Computed values

compound & symmetry & method & excess enthalpy over a mechanical mixture of I4/mmm PbSn$_4$SeTe$_4$ and I4/mmm PbSn$_4$STe$_4$ [meV atom⁻¹] \\
\hline
orthorhombic ordered PbSn$_{4}$Se$_{0.5}$S$_{0.5}$Te$_{4}$ & Cmmm, #65 & PBEsol & 0.156 \\